HSE06 ΔSCF on r²SCAN+rVV10 geometries gives an O atom (bonded to C and Al; accepting an H bond from O; one of 2 alike) of intact adsorbed Al(OMe)3 on (101) surface of α-cristobalite SiO2 with a single-silanol density of 4.9 nm⁻² (areal coverage of 0.61 per square nanometer) (remark: its lab check passed, but had no case like this) a core-level O 1s binding energy (from the vacuum level of the adsorbate-free surface, calibrated to one measured line) of 537.01 eV and a core-level O 1s binding-energy shift (relative to the substrate's own line) of -0.94 eV.